{"compound": "C10H6N6O3", "space_group": "P-1", "method": "DFT-HSE06", "theoretical minimum direct band gap [eV]": 3.20, "theoretical band-gap energy (incl. SOC) [eV]": 3.10}
{"compound": "O12V5", "space_group": "C2", "method": "r2SCAN+U", "average net Bader charge per V atom [e]": 2.31, "average net Bader charge per O atom [e]": -0.96}